Computed values

Compound	Symmetry	Functional	Calculated band gap Eg [eV]
AlAsO4	I41md	hybrid DFT (HSE06)	2.90